Simulation summary

| Compound | Space group | System | Method | Remark | Result |
|---|---|---|---|---|---|
| PbSn4SeTe4 | R3m, no. 160 | - | r²SCAN+rVV10 | - | theoretical band gap 0.22 eV |
| Al3CuP2S2 | P-4m2, no. 115 | - | HSE06 | doubtful | mean electron mass 0.40 m_e |
| TaInO4 | Cmmm, no. 65 | +2% strain along [100], no Poisson relaxation | PET-OMat-S (machine-learned potential) | - | energy relative to the unstrained cell 6.687 meV/atom; uniaxial stress, positive in tension 8.210 GPa |
| RhSrP | P-6m2, no. 187 | - | RPA@r²SCAN | - | energy of formation -0.89 eV/atom |
| FeCaO2 | P4/mmm, no. 123 | - | OFR2 | - | density of states within about 0.2 eV of the Fermi level 0.445 states/eV per atom; mean Fermi velocity 3.715 10⁵ m/s; spin polarisation near the Fermi level -60.69 %; largest spin moment on one atom 2.764 μB |
| GaIn3As3Sb | Pm, no. 6 | - | HISS+SOC | - | volume 27.9 Å³/atom |
| BTe | P-3m1, no. 164 | - | HSE06+D3 | - | lattice constant a 3.548 Å; lattice constant c 7.792 Å; density 5.413 g/cm³; mean distance to the nearest neighbour 1.982 Å |
| Hg2CdMg3Se2Te4 | P1, no. 1 | - | HSE06 | - | density 5.417 g/cm³; mean distance to the nearest neighbour 2.688 Å; lattice constant a 7.769 Å; lattice constant b 7.769 Å; lattice constant c 7.779 Å; mean distance from Cd to its 4 nearest neighbours 2.787 Å |